First-principles data

Calculations on a Si_Al center in TiCu3Al2 (#194) (site fraction 1/12) with HSE (remark: doubtful: it includes the strain energy of another functional's geometry) yield a substitution energy of 0.18 eV.